First-principles data

HSE06 hybrid DFT run on α-quartz O2Si (space group P3221), pair made of a C dopant on a Si site and a F interstitial defect (C_Si–F_i) (remark: some electrons of C_Si–F_i(-3) may be the host's own; C_Si–F_i(-3) may not be converged; C_Si–F_i can rearrange into a lower defect; some electrons of C_Si(-2) may be the host's own; the host may rearrange around C_Si(-2); F_i can rearrange into a lower defect) finished: binding energy (positive if they attract) (C_Si(-2) + F_i(-1) → C_Si–F_i(-3)) = -0.70 eV
HSE06 hybrid DFT run on cubic SeZn, pair made of a N dopant on a Se site and a H interstitial defect (N_Se–H_i) finished: binding energy (positive if they attract) (Fermi level at the valence band's top) = 2.19 eV, binding energy (positive if they attract) (Fermi level at mid-gap) = 2.19 eV, binding energy (positive if they attract) (Fermi level at the conduction band's bottom) = 0.79 eV, binding energy (positive if they attract) (between neutral defects) = 4.42 eV
HSE06 hybrid DFT run on HfZrO4 (space group Pc), Al on Hf's site next to Sc on Hf's site, an ordered alloy finished: binding energy (positive if they attract) (Fermi level at mid-gap) = -0.08 eV, binding energy (positive if they attract) (Fermi level at the conduction band's bottom) = -0.08 eV
PBE0 run on corundum (Al2O3), pair made of a Ga dopant on an Al site and a Ti dopant on an Al site (Ga_Al–Ti_Al) finished: binding energy (positive if they attract) (Ga_Al(0) + Ti_Al(+1) → Ga_Al–Ti_Al(+1)) = 0.05 eV, binding energy (positive if they attract) (Ga_Al(0) + Ti_Al(0) → Ga_Al–Ti_Al(0)) = 0.04 eV, binding energy (positive if they attract) (Ga_Al(0) + Ti_Al(-1) → Ga_Al–Ti_Al(-1)) = 0.03 eV
HSE06 hybrid DFT run on α-GaN, pair made of a Be dopant on a Ga site and a F interstitial defect (Be_Ga–F_i) (remark: Be_Ga–F_i(+1) can rearrange into a lower defect; Be_Ga–F_i can rearrange into a lower defect; F_i can rearrange into a lower defect) finished: binding energy (positive if they attract) (Be_Ga(0) + F_i(+1) → Be_Ga–F_i(+1)) = 1.55 eV
HSE06 hybrid DFT run on β-Ga2O3, pair made of a Be dopant on a Ga site and a N dopant on an O site (Be_Ga–N_O) (remark: Be_Ga–N_O(+6) has rearranged away from the named sites; the host may rearrange around Be_Ga–N_O(+6); Be_Ga–N_O(+6) may not be converged) finished: binding energy (positive if they attract) (Fermi level at the host's own trapped hole's level) = 2.60 eV
r2SCAN meta-GGA run on HfO2 (space group Pca21), Ta on Hf's site next to Y on Hf's site (remark: some electrons of Ta_Hf–Y_Hf(-4) may be the host's own; some electrons of Ta_Hf(-3) may be the host's own) finished: binding energy (positive if they attract) (Ta_Hf(-3) + Y_Hf(-1) → Ta_Hf–Y_Hf(-4)) = -0.23 eV
HSE06 hybrid DFT run on monoclinic O2Zr (space group P21/c), pair made of a Hf dopant on a Zr site and an O interstitial (Hf_Zr–O_i) finished: binding energy (positive if they attract) (Fermi level at the host's own trapped hole's level) = 0.00 eV, binding energy (positive if they attract) (Fermi level at mid-gap) = 0.00 eV, binding energy (positive if they attract) (Fermi level at the conduction band's bottom) = 0.00 eV, binding energy (positive if they attract) (between neutral defects) = -0.04 eV
r2SCAN meta-GGA run on wurtzite AlN, pair made of a C dopant on a N site and a Sc dopant on an Al site (C_N–Sc_Al) (remark: C_N–Sc_Al(+4) may not be converged; C_N(+4) may not be converged) finished: binding energy (positive if they attract) (C_N(+4) + Sc_Al(0) → C_N–Sc_Al(+4)) = 0.76 eV
HSE06 hybrid DFT run on rutile GeO2, oxygen divacancy (V_O–V_O) (remark: v_O–v_O(+4) may not be converged) finished: binding energy (positive if they attract) (Fermi level at the valence band's top) = -0.57 eV
PBE0 run on GaInO4Zn (space group P2/m), pair made of an Al dopant on a Ga site and the Ga vacancy (Al_Ga–V_Ga), modeled as an ordered alloy (remark: Al_Ga–v_Ga can rearrange into a lower defect; v_Ga can rearrange into a lower defect) finished: binding energy (positive if they attract) (Al_Ga(0) + v_Ga(-3) → Al_Ga–v_Ga(-3)) = 0.05 eV
HSE06 hybrid DFT run on Si-I, pair made of a substitutional Au dopant and a C interstitial defect (Au_Si–C_i) (remark: Au_Si–C_i(+1) can rearrange into a lower defect; Au_Si–C_i can rearrange into a lower defect) finished: binding energy (positive if they attract) (Au_Si(0) + C_i(+1) → Au_Si–C_i(+1)) = 1.30 eV
PBE0 run on cubic In2O3, pair made of a Ti dopant on an In site and the In vacancy (Ti_In–V_In) finished: binding energy (positive if they attract) (Ti_In(+1) + v_In(-3) → Ti_In–v_In(-2)) = 1.56 eV
HSE06 hybrid DFT run on 4H-CSi, pair made of a Cl dopant on a C site and the Si vacancy (Cl_C–V_Si) (remark: v_Si can rearrange into a lower defect) finished: binding energy (positive if they attract) (Fermi level at the valence band's top) = 3.31 eV, binding energy (positive if they attract) (Fermi level at mid-gap) = 5.40 eV, binding energy (positive if they attract) (between neutral defects) = 7.50 eV
HSE06 hybrid DFT run on cubic diamond (C), pair made of a substitutional Ge dopant and a substitutional Si dopant (Ge_C–Si_C) finished: binding energy (positive if they attract) (Fermi level at the valence band's top) = -2.29 eV, binding energy (positive if they attract) (Fermi level at mid-gap) = -2.77 eV, binding energy (positive if they attract) (Fermi level at the conduction band's bottom) = -2.77 eV, binding energy (positive if they attract) (between neutral defects) = -2.77 eV
HSE06 hybrid DFT run on zinc-blende AsGa (space group F-43m), pair made of a Si dopant on an As site and a Si dopant on a Ga site (Si_As–Si_Ga) finished: binding energy (positive if they attract) (Si_As(-1) + Si_Ga(+1) → Si_As–Si_Ga(0)) = 0.61 eV
PBE0 run on h-BN (space group P63/mmc), B on N's site next to Be on B's site (remark: B_N–Be_B(+1) may not be converged; B_N(+1) may not be converged) finished: binding energy (positive if they attract) (B_N(+1) + Be_B(0) → B_N–Be_B(+1)) = 3.49 eV
r2SCAN meta-GGA run on zircon (O4SiZr), pair made of a N dopant on an O site and an Y dopant on a Zr site (N_O–Y_Zr) (remark: the host may rearrange around N_O–Y_Zr(+1)) finished: binding energy (positive if they attract) (N_O(+2) + Y_Zr(-1) → N_O–Y_Zr(+1)) = 0.72 eV
HSE06 hybrid DFT run on Ge-I, pair made of a substitutional Sn dopant and an O interstitial defect (Sn_Ge–O_i) finished: binding energy (positive if they attract) (Fermi level at the valence band's top) = -0.07 eV, binding energy (positive if they attract) (Fermi level at mid-gap) = -0.07 eV, binding energy (positive if they attract) (Fermi level at the conduction band's bottom) = -0.07 eV, binding energy (positive if they attract) (between neutral defects) = -0.07 eV